HSE06 on r²SCAN geometries run on non-crystalline Ga-Zn oxide of metal composition Ga:Zn = 5:1, Ga atom (bonded to 4 O; 3.04 Å from the defect) (the higher in coupling of 2 such) at an O vacancy holding two H (charge 0; as two H on metals; the missing O was bonded to 3 Ga; nearest metals Ga at 1.8 Å, Ga at 2.1 Å, Ga at 2.2 Å, Ga at 3.1 Å and Zn at 3.4 Å) (remark: such values missed their lab check; a learned potential made the glass; the sign means little, as η is near 1) finished: ⁷¹Ga quadrupole coupling C_Q (eQV_zz/h) = 17.6 MHz